DFT results

BN (F-43m), vacancy of B, charge -3 by DFT-r2SCAN (remark: such values missed their lab check, which had only other elements) => initial-state chemical shift of the B 1s binding energy with respect to the defect-free host, averaged over 12 atoms located 2.5 Å from the center of the defect -2.32 eV